Calculations on an As vacancy near the interface of pseudomorphic Al0.25Ga0.75As on GaAs(001) (9.2 Å into the GaAs from interface 1, at a site bonded to 4 Ga) with TASK (remark: one site in one model; shallow levels aren't counted; the defect moves or rebonds away from this site) yield a stable charge with the Fermi level at the VBM of GaAs of 1 e and a stable charge with the Fermi level at the CBM of GaAs of -3 e.